r2SCAN gives HfZrTi2Pd4Cu4In4 (I-42m) a ΔEf of -0.46 eV per atom.
PBEsol predicts that W2As3 (C2/m) has a ΔEf of -0.12 eV per atom.
rVV10 gives NbSn (Pm-3m) a ΔEf of 0.18 eV per atom.
HSE06 predicts that KNa2YCl6 (R3) has a ΔEf of -2.20 eV per atom.